Calculations on the reactant complex of the gas-phase reaction Ru(C2H5)Cp(CO)2 + SiCl(OSiH3)3 → RuCpCl(CO)2 + Si(OSiH3)3(CH2CH3) (singlet; second reactant: a molecular model of a chloride; surface modeled: silica) with ωB97X-D3(BJ) yield an entropy at 298 K and 1 bar relative to the separated reactants of -208.3 J/(mol K) and a total Hirshfeld charge on the first reactant's atoms of 0.01 e.
With ωB97X-D3(BJ), we obtain for the pre-reactive complex for the protonolysis reaction Ga(CH<sub>3</sub>)<sub>3</sub> + CH<sub>3</sub>OH → Ga(CH<sub>3</sub>O)(CH<sub>3</sub>)<sub>2</sub> + CH<sub>4</sub> in the gas phase (calculated as a singlet) an entropy at 298 K and 1 bar relative to the separated reactants of -143.4 J/(mol K) and a total Hirshfeld charge on the first reactant's atoms of -0.22 e.